dimolybdenum carbide [#62]; SevenNet-l3i5 (machine-learned potential); heat of formation: -0.19 eV per atom [observed: Mo2C (hexagonal, P63/mmc): formation enthalpy -11 kcal/mol]
V-Re compound VRe [#11]; r²SCAN; mean density of states in a window of roughly ±0.2 eV centred on EF: 0.528 states/eV per atom; mean Fermi velocity ⟨vF⟩: 5.581 10⁵ m/s; energy relative to the Imma phase: 58.35 meV per atom
ordered Au₃In₀.₅Al₀.₅ [#123]; MACE-MPA-0 (machine-learned potential); heat of formation: -0.15 eV per atom
Nb-Ru-Al compound NbRu₄Al₃ [#123]; HISS; mean density of states in a window of roughly ±0.2 eV centred on EF: 0.269 states/eV per atom; G_VRH: 135.2 GPa; VRH Young's modulus: 344.0 GPa; c11: 450.4 GPa; c12: 157.7 GPa; c13: 144.9 GPa
K-Tl-Zn-Bi compound KTlZn₂Bi₂ [#164]; r²SCAN; crystal density: 6.814 g/cm3; average nearest-neighbor distance: 3.015 angstrom; lattice parameter along the a axis: 4.661 angstrom; ⟨d⟩ from the Bi site to its 3 NNs: 2.701 angstrom
Ca3SeO6 [R-3]; WC; cell volume per atom: 12.4 Å³/atom
Ir-Ni compound Ir₅Ni₃ [#119]; HISS+SOC; calculated energy gap: 0.00 eV
KTlCdSnTe4 [I222]; LDA; me*: 0.28 m_0